Simulation summary

Q: What does DFT (r2SCAN) give for a neutral Se vacancy defect (next to 3 Mg and 1 Zn) in MgZnSe2 (R3m, #160) (28-atom supercell, referenced to the pure elements) (remark: doubtful: it includes the strain energy of another functional's geometry)?
A: The formation energy is 4.04 eV.

Q: What does PBE+D3 give for selenium dioxide (Pmc2_1, #26)?
A: The theoretical max. energy gap near EF is 3.498 eV and the theoretical energy of the lowest unoccupied state relative to the highest occupied state is 3.498 eV.

Task: estimate the DFT-PBE result for the (10-10) surface of VMoN2 (P63/mmc) (9.7 Å film).
Answer: N(E) within ~0.2 eV of EF 0.582 states/eV per atom

Q: What does DFT (r2SCAN) give for K2Ga3 (I4/mmm, #139)?
A: The cell volume per atom is 27.3 A^3/atom.

Q: What does RPBE give for the (1 1 0) surface of AuCu I (12.1 Å thick film) (remark: doubtful: it includes the strain energy of another functional's geometry)?
A: The surface energy σ is 1.13 J m-2.

Q: What does DFT-PBEsol give for the (0 0 1) surface of PtPb4 (Ccce, #68) (10.0 Å thick film)?
A: The surface energy σ is 0.64 J m-2.

Task: estimate the DFT-PBE result for an ultrathin sheet of WSSe (P-3m1, #164) (2-layer).
Answer: conduction band minimum below the vacuum level 3.40 eV

Task: estimate the HSE03 result for an ultrathin sheet of BiSbSe2Te (R3m, #160) (2-layer).
Answer: theoretical band gap Eg 0.82 eV
When bulk BiSbSe2Te (phase not stated) is measured, the band gap is 0.3 eV (single crystal, approximate, bulk gap of topological insulator).